Simulation summary

| compound | theory | remark | result |
|---|---|---|---|
| one Ti atom adsorbed on the Cu(111) slab with an applied equibiaxial tensile strain of 3% | RPBE | not checked against measurements | hopping diffusion barrier in the easiest direction 0.012 eV |
| V/Al(111) (single adatom) | RPBE | the same calculation in r2SCAN+rVV10 missed its lab check on barriers | hopping diffusion barrier in the easiest direction 0.082 eV |
| a single C adatom on Mo(100) | PBEsol | the same calculation in r2SCAN+rVV10 missed its lab check on barriers; probably depends on the cell's size | hopping diffusion barrier in the easiest direction 1.851 eV; hopping diffusion barrier in the second easiest direction 1.874 eV |
| Re/Au(111) (single adatom) | r2SCAN+rVV10 | this method missed its lab check on barriers | hopping diffusion barrier in the easiest direction 0.123 eV; barrier for exchange with a surface atom 0.472 eV |
| Mg/Rh(111) (single adatom) | PBEsol | the same calculation in r2SCAN+rVV10 missed its lab check on barriers | hopping diffusion barrier in the easiest direction 0.084 eV |
| a single W adatom on two layers of pseudomorphic Cu on W(110) | PBEsol | not checked against measurements; the adatom is metastable, as it's lower once it enters or rearranges the surface; the adatom is partly embedded, or the surface buckles under it; probably depends on the cell's size; functionals disagree on its spin; the added element's arrangement is assumed | hopping diffusion barrier in the easiest direction 0.490 eV |
| one Sn adatom on Si(111):H (one H on each surface Si) | rev-vdW-DF2 | the same calculation in r2SCAN+rVV10 missed its lab check on barriers; it has partly or wholly broken a bond of the surface; assumes that the spin changes freely along the path | hopping diffusion barrier in the easiest direction 0.904 eV |
| a single In adatom on monolayer 1T-PtSe2 | rev-vdW-DF2 | the same calculation in r2SCAN+rVV10 missed its lab check on barriers | hopping diffusion barrier in the easiest direction 0.130 eV |